Simulation summary

Crystal	Case	Functional	Remark	Result
solid Ge3NH9 (SMILES [GeH3][N]([GeH3])[GeH3])	hypothetical molecular crystal, P-1, primitive cell containing 2 f.u., structure prototype: the Si analog	PBE0-D4//rev-vdW-DF2	the same calculation in rev-vdW-DF2 missed its lab check on differences between like compounds; melting and decomposition are ignored	vapour pressure at -125 °C expressed as log₁₀(p/Pa) -6.5; vapour pressure at -75 °C expressed as log₁₀(p/Pa) -1.1; vapour pressure at -25 °C expressed as log₁₀(p/Pa) 2.1; vapour pressure at 25 °C expressed as log₁₀(p/Pa) 4.2; T_sub at a vapor pressure of 1 Torr 249 K
Co(C5H7O2)3(cr)	molecular solid, P21/c, 4 f.u. per primitive cell	rev-vdW-DF2	this method missed its lab check on differences between like compounds; melting and decomposition are ignored; this method overstates metal-organics' vapor pressures, on average over tenfold; this functional's sublimation energies depend on the pseudopotentials	vapour pressure at 25 °C expressed as log₁₀(p/Pa) -4.9; vapour pressure at 100 °C expressed as log₁₀(p/Pa) -0.1; vapour pressure at 150 °C expressed as log₁₀(p/Pa) 2.2; vapour pressure at 200 °C expressed as log₁₀(p/Pa) 3.9; T_sub at a vapor pressure of 1 Torr 422 K